Simulation summary

CF₄ on p(2×2)-O/Ru(0001), 0.25 ML O in hcp hollows, non-dissociative adsorption, θ = 0.99 nm⁻² by r²SCAN+rVV10 -> adsorption-induced deformation energy of the surface 0.00 eV, adsorbate distortion energy 0.01 eV, interaction energy between the distorted adsorbate and distorted surface -0.33 eV, nonlocal vdW term of the adsorption energy -0.23 eV, ΔZPE_ads 0.01 eV, highest adsorbate harmonic frequency 1256 cm^-1
wurtzite GaN with Ca on 4.17% of the cation sites and Ti on 4.17% of the cation sites, stress-free, one quasi-random Ga44Ca2Ti2N48 cell by r²SCAN+rVV10 (remark: not checked against measurements) -> static dielectric tensor component ε_11 = ε_22 at constant strain (3 ∥ c) 10.04, ε_33^S (static) 11.25